Simulation summary

Compound, Symmetry, Case, Method, Remark, Volume [A^3/atom]
Be2CdSe3, Cc, -, GGA-PBEsol, -, 20.1
Sc3Ti5N8, R-3m, -2% uniaxial strain along [1-100], r²SCAN, -, 10.0
rhombohedral Zr8SiC3, "R-3m, rhombohedral", at 8 GPa, GGA-PBEsol, -, 17.1
trigonal VSeTe, "P3m1, trigonal", -, LDA, doubtful, 20.6